Computed values

With PBE, we obtain for W2MoO9 (Cmmm) an E$_{f}$ of -2.03 eV per atom.
With r²SCAN, we obtain for InBN2 (R3m) an E$_{f}$ of 0.06 eV per atom.
With PBE, we obtain for GeSi$_{2}$Sb$_{4}$ (P2$_{1}$/m) an E$_{f}$ of 0.34 eV per atom.
With r²SCAN, we obtain for AlBP$_{2}$ (C2/m) (remark: doubtful: it includes the strain energy of another functional's geometry) an E$_{f}$ of -0.27 eV per atom.